Calculated properties

| Compound | Symmetry | Case | Method | Result |
|---|---|---|---|---|
| hexagonal CaZnSi | #194 | - | r2SCAN | electronic density of states near the Fermi level (within about 0.4 eV) 0.237 states/eV per atom |
| CaSb2F12 | - | sheet | PBEsol | a 5.549 Å; lattice constant b 5.848 Å; thickness excluding van der Waals radii 7.458 Å |
| cubic Ba₆MgPbO₂ | #225 | - | SevenNet-0 (machine-learned potential) | bulk modulus K 39 GPa |
| tetragonal MnFeAl | #129 | (100) surface, 7.0 Å thick | r2SCAN | magnetic moment per atom 2.06 Bohr magnetons per atom |
| TiPd2Zn3 | P4mm | - | HSE06 | magnetic moment per atom 0.13 Bohr magnetons per atom |
| hexagonal WSSe | #187 | Bi substituting for Se, 12.5% Bi doping | r²SCAN+D3(BJ) | a 3.232 Å; length of lattice vector c 13.04 Å; average distance from the impurity site to the 3 nearest atoms 2.861 Å; relative change in volume per atom 2.412 % |
| tetragonal V₃W₅ | #123 | neutral vanadium-on-W antisite defect (next to 5 V and 9 W), 32-site supercell, μ_V at the V-rich limit | PET-OMat-S (machine-learned potential) | E_f -0.04 eV |
| rhombohedral Si₆C | #160 | neutral Si vacancy (site 11 of 12), 42-site supercell | GFN1-xTB (tight binding) | electronic density of states near the Fermi level (within about 0.4 eV) 0.184 states/eV per atom |
| orthorhombic Ca₂NbPt₃Ge₄ | #21 | - | r2SCAN | electronic density of states near the Fermi level (within about 0.4 eV) 0.414 states/eV per atom |
| monoclinic ordered WSe₀.₇₅Te₁.₂₅ | #8 | - | rev-vdW-DF2 | V/N 23.8 Å³/atom |
| monoclinic Sc₃As₂Se | #15 | - | TM | electronic density of states near the Fermi level (within about 0.4 eV) 0.337 states/eV per atom |
| tetragonal TaCoNi | #107 | - | PBEsol | electronic density of states near the Fermi level (within about 0.2 eV) 0.886 states/eV per atom; ⟨vF⟩ 2.117 10⁵ m/s; electron spin polarization in an energy window around EF -21.98 %; VRH shear modulus G 56.36 GPa; Young's modulus (Voigt–Reuss–Hill average) 156.6 GPa; elastic stiffness constant C11 272.2 GPa |